{"formula": "OH-terminated amorphous HfO2 (6.7 OH nm⁻²)", "case": "C atom (in C9H21O3Ti; bonded to H, O and 2 C; one of 3 alike) of the adsorbed product of the step O-H* + Ti(OiPr)4 → O-Ti(OiPr)3* + iPrOH, coverage 0.84 per nm²", "xc": "r2SCAN ΔSCF on r2SCAN+rVV10 geometries", "remark": "its lab check passed, but had no case like this; one small patch, and a learned potential made the glass; the product may have lower forms", "EB(C 1s) (adsorbate-free surface E_vac = 0, calibrated to one experimental line) [eV]": 290.76}
{"formula": "adsorbate-free β-Si3N4(0001)", "case": "C atom (in C2H5; bonded to 3 H and C) of reacted C2H6 (split into C2H5 (on Si) and H (on N)), coverage 0.67 per nm²", "xc": "r2SCAN ΔSCF on r2SCAN+rVV10 geometries", "remark": "its lab check passed, but had no case like this; the surface is metastable, as it has a lower form; other products may be lower", "EB(C 1s) (adsorbate-free surface E_vac = 0, calibrated to one experimental line) [eV]": 289.91}
{"formula": "clean (110)-oriented NiAl surface", "case": "C atom (bonded to H and 2 C; one of 4 alike) of adsorbed MgCp2 (with a ligand detached from its metal), coverage 1.08 per nm²", "xc": "r2SCAN ΔSCF on r2SCAN+rVV10 geometries", "remark": "its lab check passed, but had no case like this; partly dissociated, with a bond stretched by over 18%", "C 1s binding energy (referenced to the Fermi level, calibrated to one measured line) [eV]": 283.89}
{"formula": "hydroxyl-covered monoclinic ZrO2(-111) with a bridging OH density of 4.5 × 10¹⁴ cm⁻²", "case": "C atom (bonded to 3 H and C) of intact adsorbed EtI, coverage 0.75 per nm²", "xc": "PBEsol ΔSCF on r2SCAN+rVV10 geometries", "remark": "its lab check passed, but had no case like this", "EB(C 1s) (adsorbate-free surface E_vac = 0, calibrated to one experimental line) [eV]": 290.21}
{"formula": "(0001) face of hexagonal-phase La2O3 after hydroxylation, with OH at an areal density of 10.0 nm⁻²", "case": "C atom (in C6H17N2OZr; bonded to 3 H and C; one of 2 alike) of the adsorbed product of the step O-Zr(NEtMe)3* + H2O → O-Zr(NEtMe)2(OH)* + HNEtMe (earlier: Zr(NEtMe)4 binds at O-H and loses NEtMe as HNEtMe), coverage 0.83 per nm²", "xc": "r2SCAN ΔSCF on r2SCAN+rVV10 geometries", "remark": "its lab check passed, but had no case like this; one of several forms of this termination; the surface is metastable, as it has a lower form; the product may have lower forms; a little less sure, as it converged slowly", "EB(C 1s) (adsorbate-free surface E_vac = 0, calibrated to one experimental line) [eV]": 288.93}
{"formula": "clean α-Al2O3(1-102)", "case": "C atom (bonded to H, N and C; one of 2 alike) of intact adsorbed pyridine, coverage 0.82 per nm²", "xc": "PBEsol ΔSCF on r2SCAN+rVV10 geometries", "remark": "less sure, as electrons probably drifted into a level that the hole pulls down", "EB(C 1s) (adsorbate-free surface E_vac = 0, calibrated to one experimental line) [eV]": 291.59}
{"formula": "clean (10-10)-oriented GaN surface", "case": "C atom (bonded to O and 2 C) of intact adsorbed hexafluoroacetylacetone (enol), coverage 1.01 per nm²", "xc": "r2SCAN ΔSCF on r2SCAN+rVV10 geometries", "remark": "its lab check passed, but had no case like this; at best metastable, as a reacted form is lower; less sure, as electrons probably drifted into a level that the hole pulls down", "EB(C 1s) (adsorbate-free surface E_vac = 0, calibrated to one experimental line) [eV]": 292.06}
{"formula": "adsorbate-free Ti (0001) facet", "case": "C atom (bonded to 6 Ti of the surface) of reacted Mo(CO)6 (split into C4MoO4 (on Ti), C (on Ti), O (on Ti) and CO (on Ti)), coverage 0.84 per nm²", "xc": "PBEsol ΔSCF on r2SCAN+rVV10 geometries", "remark": "its lab check passed, but had no case like this; other products may be lower", "C 1s binding energy (referenced to the Fermi level, calibrated to one measured line) [eV]": 282.24}